Relaxed structures from a DFT study of Si on Hf's site near the interface of orthorhombic Hf0.5Zr0.5O2(100) on amorphous SiO2

They can include metastable forms and reference structures, such as a clean host or a free molecule. Learned potentials proposed many of the starting structures, and made any amorphous part.

A periodic cell (Hf24O174Si38Zr25, charge -2), relaxed in HSE06:
261
Lattice="11.3069 0 0 0.0483 11.343 0 0 0 25.8547" pbc="T T T"
O 9.684 7.938 0.003
O 11.219 10.187 0.021
O 6.751 1.01 0.138
O 2.876 5.972 0.097
O 4.939 7.616 0.214
O 7.26 8.812 0.236
O 9.325 1.837 0.26
O 4.908 4.108 0.332
O 0.358 6.752 0.278
O 2.455 10.901 0.379
Zr 9.12 4.078 0.925
Zr 2.393 1.779 0.97
Hf 1.103 4.962 0.993
Hf 3.554 9.29 1.119
Zr 11.29 8.539 1.2
Hf 5.892 2.745 1.308
Zr 4.629 5.793 1.269
Zr 6.835 10.65 1.289
Hf 10.461 0.539 1.417
Hf 8.211 7.347 1.378
O 8.792 10.698 1.714
O 4.232 1.578 1.768
O 10.914 3.669 1.813
O 6.576 6.156 1.812
O 1.853 8.413 1.875
O 0.927 1.019 2.434
O 1.993 3.329 2.439
O 7.667 3.268 2.351
O 5.316 10.03 2.411
O 8.868 5.558 2.543
O 9.89 7.872 2.54
O 3.125 5.518 2.569
O 4.141 7.847 2.645
O 6.462 0.966 2.691
O 11.016 10.174 2.671
O 5.256 4.03 2.913
O 0.674 6.109 2.882
O 7.477 8.643 2.921
O 9.789 1.583 3.046
O 3.017 10.674 2.992
Zr 4.607 0.46 3.624
Zr 0.237 2.783 3.609
Zr 7.04 5.062 3.61
Zr 2.412 7.272 3.616
Zr 9.263 9.623 3.722
Hf 7.946 1.749 3.966
Hf 3.4 4.023 3.977
Hf 10.282 6.239 3.999
Hf 5.645 8.53 3.961
Hf 1.258 10.812 3.978
O 3.515 1.94 4.435
O 5.823 6.48 4.41
O 10.339 4.188 4.457
O 1.251 8.736 4.469
O 8.098 11.041 4.488
O 7.277 3.479 4.928
O 0.507 1.213 4.999
O 9.558 8.024 5.027
O 5.053 10.282 5.028
O 2.741 5.751 5.059
O 6.167 1.209 5.242
O 1.673 3.487 5.195
O 8.464 5.747 5.177
O 3.939 8.016 5.234
O 10.721 10.296 5.247
O 4.678 4.212 5.62
O 0.196 6.477 5.648
O 6.972 8.766 5.612
O 9.187 1.949 5.658
O 2.485 11.03 5.674
Zr 2.3 1.745 6.29
Zr 9.083 3.996 6.254
Zr 4.55 6.277 6.257
Zr 0.072 8.551 6.271
Zr 6.85 10.831 6.269
Hf 10.363 0.563 6.592
Hf 5.807 2.793 6.578
Hf 1.339 5.071 6.645
Hf 8.105 7.358 6.573
Hf 3.641 9.627 6.623
O 6.402 6.196 7.025
O 10.911 3.955 7.109
O 1.916 8.51 7.09
O 8.675 10.779 7.149
O 4.113 1.657 7.167
O 7.572 3.348 7.488
O 0.845 1.031 7.566
O 3.123 5.609 7.64
O 9.892 7.869 7.6
O 5.421 10.161 7.674
O 6.51 1.075 7.839
O 8.731 5.622 7.829
O 4.264 7.906 7.82
O 11.03 10.148 7.813
O 1.925 3.347 7.898
O 7.518 8.514 8.224
O 9.778 1.73 8.28
O 5.215 3.926 8.276
O 0.722 6.258 8.269
O 3.071 10.719 8.356
Zr 6.901 5.109 8.829
Zr 0.123 2.852 8.949
Zr 2.489 7.381 8.871
Zr 9.232 9.611 8.858
Zr 4.797 0.534 9.01
Hf 1.225 10.806 9.145
Hf 7.929 1.785 9.242
Hf 10.2 6.287 9.188
Hf 3.444 3.976 9.334
Hf 5.678 8.608 9.26
O 5.789 6.578 9.658
O 1.259 8.755 9.652
O 10.404 4.347 9.78
O 3.548 1.916 9.901
O 7.493 3.588 9.968
O 8.502 11.181 9.956
O 0.592 1.19 10.099
O 2.626 5.785 10.205
O 9.595 8.059 10.221
O 6.29 1.079 10.393
O 5.044 10.271 10.353
O 10.791 10.29 10.365
O 8.391 5.854 10.493
O 3.876 8.064 10.473
O 1.644 3.486 10.638
O 7.178 8.913 10.736
O 9.29 2.174 10.945
O 4.633 4.409 10.861
O 0.068 6.578 10.951
O 2.364 10.957 11.085
Zr 4.481 6.269 11.375
Zr 0.133 8.621 11.43
Zr 2.243 1.601 11.489
Hf 10.025 0.421 11.589
Zr 8.704 4.057 11.561
Zr 6.865 10.8 11.573
Hf 1.212 5.25 11.795
Hf 8.243 7.46 11.803
O 6.294 6.623 12.243
O 1.856 8.438 12.277
Hf 3.439 9.593 12.258
O 7.085 3.268 12.451
O 10.773 4.032 12.451
O 8.364 0.088 12.573
O 0.305 1.516 12.618
O 2.99 5.973 12.803
O 9.894 8.027 12.923
O 10.788 10.274 12.913
O 3.536 1.372 13.01
O 5.418 10.996 13.067
O 8.416 5.604 13.155
O 4.628 8.183 13.218
O 7.291 8.683 13.248
Si 0.232 2.946 13.341
O 1.834 3.457 13.298
Si 6.102 7.658 13.536
Si 6.044 3.13 13.66
O 4.514 3.838 13.726
O 0.742 6.054 13.651
Si 4.917 1.025 13.826
Si 10.273 9.2 14.01
O 2.708 10.083 14.092
Si 2.198 6.333 14.236
Si 3.064 3.74 14.428
Si 7.612 5.463 14.571
O 10.988 2.824 14.815
O 6.844 4.05 14.776
O 6.505 6.68 14.782
O 0.307 8.857 14.822
O 2.527 7.644 15.099
Si 1.889 9.136 15.089
O 2.711 5.111 15.183
O 9.151 9.441 15.163
O 4.719 0.881 15.488
O 2.846 2.591 15.545
O 8.685 5.549 15.768
O 0.413 0.476 15.926
Si 11.058 1.92 16.132
Si 4.055 2.016 16.445
O 9.515 1.71 16.563
O 1.803 9.736 16.628
O 5.016 3.317 16.698
Si 9.273 9.084 16.743
Si 9.531 5.999 17.035
O 9.799 7.576 16.961
Si 0.596 10.697 17.1
O 10.874 5.12 17.198
O 0.562 2.739 17.261
O 7.516 3.135 17.447
O 10.439 10.024 17.36
O 7.823 9.253 17.511
O 3.615 1.546 17.941
Si 8.745 2.219 17.879
Si 6.067 3.668 17.866
Si 11.138 3.848 18.169
O 6.196 5.234 18.29
O 8.781 5.638 18.41
O 0.852 0.133 18.497
O 8.189 0.932 18.66
O 9.802 3.101 18.743
Si 7.102 8.983 18.96
O 5.573 2.805 19.145
Si 7.411 5.883 19.18
O 5.478 9.072 19.2
Si 4.244 1.921 19.398
O 0.753 4.267 19.401
O 7.374 7.467 19.4
O 1.291 6.87 19.667
O 0.658 9.394 19.903
Si 0.374 10.969 19.938
Si 8.511 0.106 20
O 7.766 10.046 19.985
O 4.678 0.562 20.131
O 10.119 11.193 20.146
Si 1.197 5.427 20.398
O 3.104 8.656 20.433
O 3.307 2.706 20.474
Si 1.544 8.226 20.519
O 7.486 5.141 20.599
Si 4.704 8.775 20.616
O 2.663 5.145 20.98
O 1.05 0.388 21.145
O 8.072 1.024 21.228
O 5.093 4.383 21.327
O 5.252 7.445 21.361
Si 3.573 3.943 21.515
Si 4.7 0.169 21.704
O 0.185 5.531 21.656
O 5.048 9.941 21.684
Si 6.586 4.643 21.835
O 0.946 7.994 22.011
O 3.301 0.444 22.399
Si 7.282 1.672 22.442
O 7.223 3.275 22.376
O 5.807 1.028 22.501
Si 1.721 0.63 22.581
Si 0.418 6.664 22.802
Si 5.464 7.054 22.923
O 6.49 5.797 22.961
O 3.33 3.691 23.093
O 1.393 2.104 23.159
O 4.067 6.727 23.624
O 10.375 6.754 23.668
O 6.148 8.274 23.748
O 1.266 10.88 23.67
O 8.121 1.331 23.778
O 1.613 6.306 23.796
Si 2.482 2.822 24.174
Si 2.818 6.972 24.662
O 3.295 1.7 24.972
O 2.665 8.487 25.177
Si 7.947 1.848 25.279
Si 10.195 6.404 25.265
Si 5.863 8.668 25.273
Si 1.157 11.039 25.262
O 1.85 3.534 25.527
O 10.695 4.773 25.517
O 7.457 3.352 25.592
O 5.201 10.086 25.673
O 0.583 1.159 25.762
O 8.646 5.851 25.792

A periodic cell (Hf24O174Si38Zr25, charge -2), relaxed in HSE06:
261
Lattice="11.3069 0 0 0.0483 11.343 0 0 0 25.8547" pbc="T T T"
O 9.684 7.95 0.008
O 11.217 10.201 0.027
O 6.747 1.025 0.143
O 2.878 5.982 0.113
O 4.942 7.624 0.223
O 7.261 8.824 0.244
O 9.32 1.85 0.266
O 4.907 4.12 0.345
O 0.355 6.762 0.288
O 2.453 10.911 0.385
Zr 9.116 4.092 0.934
Zr 2.392 1.795 0.971
Hf 1.101 4.968 0.99
Hf 3.554 9.298 1.118
Zr 11.288 8.553 1.205
Hf 5.892 2.757 1.319
Zr 4.631 5.805 1.281
Zr 6.832 10.665 1.29
Hf 10.458 0.555 1.424
Hf 8.212 7.361 1.387
O 8.788 10.712 1.72
O 4.231 1.591 1.771
O 10.909 3.68 1.819
O 6.577 6.17 1.826
O 1.851 8.424 1.878
O 0.923 1.038 2.441
O 1.992 3.35 2.434
O 7.666 3.284 2.368
O 5.312 10.046 2.409
O 9.889 7.887 2.548
O 3.133 5.535 2.586
O 8.867 5.572 2.554
O 6.46 0.982 2.698
O 4.139 7.865 2.652
O 11.013 10.189 2.676
O 5.257 4.041 2.926
O 0.672 6.118 2.893
O 7.475 8.656 2.93
O 3.011 10.69 2.998
O 9.783 1.595 3.059
Zr 4.6 0.475 3.625
Zr 0.234 2.802 3.615
Zr 7.038 5.078 3.623
Zr 2.408 7.287 3.622
Zr 9.26 9.641 3.728
Hf 7.941 1.766 3.98
Hf 3.398 4.039 3.986
Hf 10.28 6.253 4.008
Hf 5.642 8.546 3.965
Hf 1.251 10.83 3.983
O 3.503 1.955 4.435
O 5.82 6.494 4.421
O 10.329 4.2 4.471
O 1.243 8.752 4.474
O 8.092 11.057 4.491
O 0.498 1.233 5.007
O 7.275 3.499 4.957
O 9.553 8.043 5.035
O 5.048 10.296 5.023
O 2.735 5.767 5.07
O 6.162 1.229 5.25
O 1.664 3.505 5.194
O 8.46 5.768 5.191
O 3.935 8.029 5.24
O 10.715 10.319 5.255
O 4.674 4.227 5.631
O 6.966 8.78 5.626
O 9.172 1.966 5.684
O 0.187 6.492 5.661
O 2.475 11.047 5.678
Zr 2.29 1.763 6.291
Zr 9.074 4.018 6.273
Zr 4.546 6.293 6.267
Zr 0.06 8.57 6.276
Zr 6.844 10.849 6.272
Hf 10.352 0.583 6.607
Hf 5.81 2.814 6.593
Hf 1.335 5.087 6.65
Hf 8.098 7.375 6.588
Hf 3.629 9.639 6.62
O 6.395 6.213 7.045
O 10.905 3.964 7.121
O 1.904 8.515 7.093
O 8.671 10.789 7.148
O 4.111 1.675 7.159
O 7.574 3.368 7.541
O 0.83 1.059 7.576
O 3.116 5.628 7.646
O 9.884 7.885 7.612
O 5.407 10.18 7.651
O 8.719 5.637 7.84
O 4.252 7.927 7.831
O 11.025 10.166 7.818
O 6.512 1.094 7.85
O 1.929 3.359 7.885
O 9.767 1.738 8.331
O 5.21 3.934 8.289
O 0.709 6.248 8.288
O 7.511 8.538 8.255
O 3.052 10.74 8.345
Zr 0.138 2.866 8.946
Zr 6.889 5.124 8.861
Zr 2.478 7.389 8.875
Zr 9.23 9.646 8.871
Zr 4.779 0.558 8.986
Hf 10.182 6.304 9.199
Hf 1.217 10.808 9.155
Hf 7.908 1.82 9.276
Hf 3.434 3.989 9.349
Hf 5.678 8.633 9.256
O 1.232 8.753 9.649
O 5.769 6.601 9.659
O 10.339 4.323 9.794
O 3.52 1.915 9.906
O 8.455 11.206 9.953
O 0.578 1.195 10.104
O 7.437 3.61 10.067
O 2.619 5.803 10.207
O 9.572 8.082 10.223
O 5.044 10.309 10.286
O 6.252 1.131 10.405
O 10.763 10.304 10.368
O 8.383 5.886 10.478
O 3.862 8.095 10.49
O 1.617 3.494 10.611
O 7.111 8.949 10.814
O 4.618 4.417 10.863
O 11.332 6.559 10.973
O 9.169 2.163 11.082
O 2.331 10.911 11.093
Zr 4.47 6.293 11.39
Zr 0.117 8.618 11.434
Zr 2.214 1.576 11.485
Zr 8.748 4.122 11.548
Hf 9.997 0.398 11.621
Zr 6.787 10.877 11.59
Hf 1.205 5.243 11.804
Hf 8.212 7.497 11.82
O 6.323 6.533 12.216
Hf 3.424 9.514 12.249
O 1.817 8.35 12.285
O 10.797 4.007 12.455
O 0.29 1.497 12.618
O 8.421 11.239 12.575
O 2.979 5.905 12.787
O 9.88 8.053 12.92
O 10.848 10.273 12.927
O 3.48 1.247 13.01
O 5.194 10.672 13.019
O 8.48 5.593 13.124
Si 6.273 3.283 13.223
O 1.888 3.39 13.25
O 4.586 7.973 13.177
Si 0.27 2.928 13.346
O 6.122 1.619 13.385
O 7.267 8.535 13.36
Si 6.075 7.502 13.553
O 4.62 3.664 13.651
O 0.763 5.949 13.703
Si 4.809 0.739 13.78
Si 10.287 9.208 14.014
O 2.71 9.973 14.106
Si 2.232 6.238 14.254
Si 3.18 3.65 14.351
Si 7.672 5.375 14.538
O 7.03 3.897 14.596
O 11.057 2.812 14.832
O 6.464 6.487 14.773
O 0.298 8.797 14.833
O 2.843 5.019 15.134
O 2.513 7.549 15.136
Si 1.881 9.046 15.11
O 9.167 9.479 15.16
O 4.72 0.776 15.434
O 2.901 2.525 15.49
O 8.726 5.507 15.744
O 0.472 0.455 15.941
Si 11.122 1.903 16.147
Si 4.109 1.951 16.385
O 9.579 1.682 16.575
O 5.095 3.234 16.628
O 1.802 9.669 16.64
Si 9.28 9.087 16.733
O 9.786 7.568 16.927
Si 9.55 5.987 17.015
Si 0.621 10.664 17.106
O 10.902 5.12 17.2
O 0.612 2.737 17.276
O 7.57 3.125 17.425
O 10.454 10.009 17.365
O 7.828 9.261 17.497
Si 6.104 3.627 17.818
O 3.666 1.505 17.893
Si 8.789 2.204 17.872
Si 11.168 3.847 18.17
O 6.21 5.199 18.236
O 8.79 5.631 18.385
O 0.884 0.103 18.502
O 8.208 0.93 18.661
O 9.836 3.094 18.74
Si 7.107 8.981 18.944
O 5.597 2.785 19.106
Si 7.407 5.867 19.135
O 5.486 9.092 19.205
O 7.35 7.451 19.349
Si 4.265 1.905 19.357
O 0.769 4.274 19.409
O 1.317 6.874 19.682
O 0.65 9.382 19.926
Si 0.387 10.96 19.943
Si 8.524 0.096 19.997
O 7.794 10.027 19.974
O 4.686 0.558 20.122
O 10.135 11.202 20.144
O 3.321 2.704 20.423
Si 1.215 5.43 20.406
O 3.113 8.682 20.443
Si 1.56 8.23 20.535
O 7.482 5.144 20.565
Si 4.715 8.795 20.622
O 2.681 5.137 20.985
O 1.062 0.383 21.148
O 8.075 0.997 21.235
O 5.109 4.356 21.307
O 5.253 7.459 21.365
Si 3.588 3.921 21.49
Si 4.708 0.185 21.7
O 0.202 5.534 21.664
O 5.066 9.957 21.694
Si 6.599 4.641 21.808
O 0.974 7.992 22.031
O 7.259 3.283 22.35
O 3.308 0.456 22.398
Si 7.292 1.68 22.433
O 5.806 1.06 22.491
Si 1.728 0.632 22.583
Si 0.432 6.663 22.814
O 6.493 5.793 22.937
Si 5.47 7.052 22.923
O 3.346 3.665 23.07
O 1.391 2.105 23.16
O 4.077 6.721 23.634
O 10.385 6.761 23.675
O 1.275 10.886 23.677
O 8.117 1.347 23.782
O 1.62 6.297 23.813
O 6.158 8.265 23.756
Si 2.486 2.825 24.166
Si 2.827 6.974 24.669
O 3.293 1.706 24.976
O 2.672 8.491 25.179
Si 7.943 1.863 25.282
Si 10.196 6.416 25.271
Si 5.866 8.672 25.277
Si 1.156 11.052 25.268
O 1.853 3.548 25.516
O 10.692 4.783 25.524
O 7.453 3.366 25.603
O 5.202 10.092 25.67
O 0.582 1.172 25.768
O 8.645 5.864 25.802
